formula & symmetry & method & remark & result \\
\hline
AgCuZnAlS$_4$ & I$\bar{4}$, tetragonal & r2SCAN+rVV10 & the magnetic order is undecided & largest atom-resolved magnetic moment 0.21 Bohr magnetons; J$_s$ 0.00 T; absolute spin polarisation at the Fermi level 0.00 %; FM stabilisation energy against the most favourable competing order -3 meV per magnetic atom \\
(31$\bar{2}$) Cs$_2$Bi$_2$V$_2$WO$_{12}$ surface & C2/c, monoclinic & DFT (r2SCAN) & - & surface energy 0.3 J/m2 \\